First-principles data

1. clean GaAs(110), reaction Sb (adatom) + As (top layer) → Sb (top layer) + As (adatom) (incorporation of an adatom), 1.35 nm² cell: r2SCAN+rVV10 (remark: not checked against measurements) incorporation energy (negative if favourable) 0.37 eV